First-principles data

| formula | space group | system | method | remark | result |
|---|---|---|---|---|---|
| PbY6Ge3Si4 | No. 1 | - | r2SCAN meta-GGA | - | density of states within about 0.4 eV of the Fermi level 0.404 states/eV per atom |
| MnCdGe | No. 129 | - | r2SCAN meta-GGA | - | density of states within about 0.4 eV of the Fermi level 0.507 states/eV per atom; largest spin moment on one atom 3.726 μB |
| SnHf3Se7Te | No. 156 | - | HSE06 hybrid DFT | - | density of states within about 0.4 eV of the Fermi level 0.120 states/eV per atom |
| YCd2SrTe4 | No. 65 | - | r2SCAN meta-GGA | - | density of states within about 0.4 eV of the Fermi level 0.258 states/eV per atom; energy relative to the P2/m order -67.33 meV/atom |
| Au2CuSn3 | No. 167 | - | MS2 | - | density of states within about 0.4 eV of the Fermi level 0.350 states/eV per atom |
| NbBaP2O8 | No. 164 | - | DFT-LDA | doubtful: a missing or small moment may come from starting with too little spin, or none | density of states within about 0.4 eV of the Fermi level 0.365 states/eV per atom |
| Ti4PtNiAl6 | Imm2 | +1% biaxial strain in the (001) plane | mBEEF | - | density of states within about 0.4 eV of the Fermi level 0.670 states/eV per atom |
| Zn4Cd2Sc8MgCa | No. 10 | - | DFT (PBEsol) | - | density of states within about 0.4 eV of the Fermi level 1.000 states/eV per atom |
| AlNiCoTi | No. 93 | - | HSE06 hybrid DFT | - | density of states within about 0.4 eV of the Fermi level 0.535 states/eV per atom |
| Cu3AlGa2Te6 | P31m | - | HSE06 hybrid DFT | - | density of states within about 0.4 eV of the Fermi level 0.084 states/eV per atom |
| AgCdTi4 | No. 59 | - | GAM | - | density of states within about 0.4 eV of the Fermi level 0.861 states/eV per atom |
| RhPd3La4 | No. 2 | -1% biaxial strain in the (001) plane | r2SCAN meta-GGA | - | density of states within about 0.4 eV of the Fermi level 0.686 states/eV per atom; energy relative to the unstrained cell 1.197 meV/atom; mean in-plane stress, positive in tension -0.835 GPa |
| Cu3SrBaO5 | No. 12 | C2/m order with 100% unlike pairs | r²SCAN-L | - | density of states within about 0.4 eV of the Fermi level 0.271 states/eV per atom |
| Zr2WNbS8 | No. 156 | at 1.5 GPa | GFN1-xTB (tight binding) | - | density of states within about 0.4 eV of the Fermi level 0.454 states/eV per atom |
| MnFeAu4Pd3 | P-1 | P-1 order with 100% unlike pairs | HSE06 hybrid DFT | - | density of states within about 0.4 eV of the Fermi level 0.294 states/eV per atom; spin polarisation near the Fermi level -17.27 %; largest spin moment on one atom 4.515 μB |
| Co4TaTi3Si4 | No. 25 | - | HISS | - | density of states within about 0.4 eV of the Fermi level 0.417 states/eV per atom |